DFT results

trigonal SnGeSiO₆ (P312); MACE-MPA-0+D3(BJ) (machine-learned potential); lowest zone-center optical phonon frequency (negative if imaginary) 198.1 cm^-1
L10 FePt, +3% uniaxial strain along [100]; PET-OMat-S (machine-learned potential); lowest zone-center optical phonon frequency (negative if imaginary) 155.5 cm^-1